First-principles data

Compound  Case  Functional  Remark  Log10 of the uptake rate on nitrided Si over that on HfO2 (250 °C)  Log10 of the uptake rate on nitrided Si over that on HfO2 (400 °C)  Log10 of the uptake rate on nitrided Si over that on HfO2 (550 °C)
Si(100)-(2×1), with one NH2 and one H on each dimer, and every NH2 on the same side of the row versus amorphous HfO2 with 6.7 OH per nm²  initial uptake of MoO2Cl2 with no inhibitor, p_precursor = 10 Pa  transition-state theory on rev-vdW-DF2//r²SCAN+rVV10 (no better than guessing on published processes)  this method missed its lab check on sticking probabilities; first steps on ideal surfaces, not a film's selectivity; one patch of a glass that a learned potential made; this approach missed its lab check on selectivity  -1.4  -1.8  -2.1